{"compound": "He–He pair (neutral atoms, isolated)", "system": "minimum-energy electronic state among those found", "method": "scalar-relativistic r²SCAN", "highest occupied molecular orbital energy at a separation of 0.6 Å [eV]": -5.17, "highest occupied molecular orbital energy at a separation of 0.7 Å [eV]": -6.58, "highest occupied molecular orbital energy at a separation of 0.8 Å [eV]": -8.11, "highest occupied molecular orbital energy at a separation of 0.9 Å [eV]": -9.58, "highest occupied molecular orbital energy at a separation of 1 Å [eV]": -10.89, "highest occupied molecular orbital energy at a separation of 1.1 Å [eV]": -12.00}
{"compound": "an isolated pair of neutral S and Zr atoms", "system": "lowest electronic state found", "method": "scalar-relativistic r²SCAN", "highest occupied molecular orbital energy at a separation of 1.1 Å [eV]": -3.47, "highest occupied molecular orbital energy at a separation of 1.2 Å [eV]": -3.29, "highest occupied molecular orbital energy at a separation of 1.3 Å [eV]": -3.46, "highest occupied molecular orbital energy at a separation of 1.4 Å [eV]": -3.47, "highest occupied molecular orbital energy at a separation of 1.5 Å [eV]": -3.38, "highest occupied molecular orbital energy at a separation of 1.6 Å [eV]": -3.37}